SrPbHf₂O₆ in P4/mmm was studied in MS2, where its volume equals 13.8 Å³ per atom.